First-principles data

* elementary step *SiF → *F + *Si on Ru(0001): RPBE//rev-vdW-DF2 (remark: not checked against measurements) reaction energy E_rxn, non-interacting separate adsorbates 1.46 eV
* amorphous Ga2O3, Ga atom (bonded to 5 O at 1.90 to 1.97 Å) (the higher in coupling of 2 such), pristine, quenched model 2: LAK on r2SCAN geometries (remark: such values missed their lab check; a learned potential made the glass) NQCC C_Q for Ga-71 17.3 MHz